{"formula": "Na2FeGeCl6", "sg": "P1", "xc": "DFT-HSE06", "calculated E_g (direct) [eV]": 3.68}
{"formula": "YCrSnO6", "sg": "Cc", "xc": "DFT-HSE06", "calculated E_g (direct) [eV]": 1.83, "calculated electronic band gap E_g with SOC included [eV]": 1.71}
{"formula": "K3CmSb2O6", "sg": "P-3m1", "xc": "DFT-HSE06", "calculated E_g (direct) [eV]": 3.91, "calculated electronic band gap E_g with SOC included [eV]": 3.15}
{"formula": "Ag2ScF5", "sg": "Pnma", "xc": "DFT-r2SCAN", "calculated E_g (direct) [eV]": 2.35}
{"formula": "orthorhombic La2TiO5", "xc": "GW (G₀W₀@r2SCAN)", "calculated E_g (direct) [eV]": 5.81, "Z_VBM": 0.75, "Z(CBM)": 0.75, "calculated electronic band gap E_g with SOC included [eV]": 5.65, "calculated minimum vertical band gap in the presence of SOC [eV]": 5.81}
{"formula": "MnTi2O4", "sg": "I41/a", "xc": "DFT-HSE06", "calculated E_g (direct) [eV]": 1.69}
{"formula": "MnIn(BF4)F2", "sg": "C2", "xc": "DFT-HSE06", "calculated E_g (direct) [eV]": 4.71}
{"formula": "KPuF6", "sg": "P-31c", "xc": "DFT-HSE06", "calculated E_g (direct) [eV]": 3.84}
{"formula": "K3GdGe3O8(OH)2", "sg": "Pnma", "xc": "DFT-HSE06", "calculated E_g (direct) [eV]": 5.51}
{"formula": "Sr2Ni3F10", "sg": "C2/m", "xc": "DFT-HSE06", "calculated E_g (direct) [eV]": 6.27}
{"formula": "InW4Se8", "sg": "F-43m", "xc": "DFT-HSE06", "calculated E_g (direct) [eV]": 0.99}
{"formula": "Sr3CaGe2", "sg": "Ibam", "xc": "DFT-HSE06", "calculated E_g (direct) [eV]": 0.82, "calculated electronic band gap E_g with SOC included [eV]": 0.76}